Task: estimate the r2SCAN result for trigonal AuNiGe$_{2}$ (space group P$\bar{3}$m1).
Answer: plasma frequency 6.16 eV, r.m.s. Fermi speed 7.64 ×10⁵ m/s, ρ$_{0}$ × λ 10.5 ×10⁻¹⁶ Ω m², minimum plasma frequency 4.77 eV, Drude plasma energy (maximum over directions) 6.75 eV and resistivity scaling figure of merit ρλ for the best axis 9.23 ×10⁻¹⁶ Ω m²

Task: estimate the r²SCAN+rVV10 result for monoclinic KSb$_{2}$ (space group C2/m).
Answer: shear modulus μ 12.5 GPa, Young's modulus 31.4 GPa, Poisson coefficient 0.26, D$_{calc}$ 4.46 g/cm3, inverse volume compressibility 20.8 GPa and universal anisotropic index 2.3

Q: What does r2SCAN give for orthorhombic ScY$_{3}$Si$_{2}$C (space group Immm)?
A: The resistivity–mean free path product along the worst axis is 179 ×10⁻¹⁶ Ω m².

Task: estimate the r2SCAN result for tetragonal Rh$_{5}$TiSc$_{4}$ (space group P4/mmm).
Answer: spectral position of the reflectivity minimum 480 nm and dip reflectivity R$_{dip}$ 35 %

Q: What does r2SCAN give for NbRuPt2 (space group P4/mmm)?
A: The plasma frequency is 4.81 eV, the r.m.s. Fermi speed is 4.48 ×10⁵ m/s, the ρ$_{0}$ × λ is 10.6 ×10⁻¹⁶ Ω m², the minimum plasma frequency is 4.36 eV, the Drude plasma energy (maximum over directions) is 5.58 eV and the resistivity scaling figure of merit ρλ for the best axis is 7.88 ×10⁻¹⁶ Ω m².

Task: estimate the r2SCAN result for monoclinic NbCoTlSe$_{3}$ (space group P2$_{1}$/m).
Answer: calculated smallest direct band-gap energy E$_{g}$,dir 0.23 eV and bandgap calculated with spin–orbit coupling (SOC) 0.10 eV

Task: estimate the r2SCAN result for tetragonal In$_{3}$MgSr (space group I$\bar{4}$m2).
Answer: plasma frequency 4.32 eV, r.m.s. Fermi speed 9.38 ×10⁵ m/s, ρ$_{0}$ × λ 25.3 ×10⁻¹⁶ Ω m², minimum plasma frequency 3.10 eV, Drude plasma energy (maximum over directions) 4.82 eV and resistivity scaling figure of merit ρλ for the best axis 20.7 ×10⁻¹⁶ Ω m²

Q: What does r²SCAN+U+rVV10 give for triclinic MnHgK$_{2}$Cl$_{6}$ (space group P$\bar{1}$)?
A: The Bader volume averaged over K sites is 22.2 Å^3, the Bader volume averaged over Hg sites is 19.4 Å^3, the Bader volume averaged over Mn sites is 11.0 Å^3 and the Bader volume averaged over Cl sites is 30.6 Å^3.

Task: estimate the r2SCAN result for trigonal Zn$_{2}$Pd$_{3}$Hf (space group P$\bar{3}$m1).
Answer: spectral reflectance R(λ) at 450 nm 37 %, spectral reflectance R(λ) at 550 nm 42 %, spectral reflectance R(λ) at 633 nm 58 % and spectral reflectance R(λ) at 650 nm 60 %

Task: estimate the r2SCAN result for cubic GaPdIrZr (space group F$\bar{4}$3m).
Answer: average Bader charge of Zr 1.77 e, average Bader charge of Ir -1.49 e, average Bader charge of Pd -0.68 e and average Bader charge of Ga 0.40 e

Task: estimate the r2SCAN result for Y2Ir3Ge (space group R-3m).
Answer: electric field gradient V$_{zz}$ at Y 1.17 ×10²¹ V/m², asymmetry parameter of the electric field gradient at Y 0.00, electric field gradient V$_{zz}$ at Ge -4.25 ×10²¹ V/m², asymmetry parameter of the electric field gradient at Ge 0.00, absolute value of the nuclear quadrupole coupling constant of germanium 20.1 MHz and highest pure quadrupole resonance frequency of germanium 3.36 MHz

Q: What does r²SCAN+U give for cubic CoCu$_{2}$O$_{4}$ (space group Fd$\bar{3}$m)?
A: The bulk modulus is 185 GPa.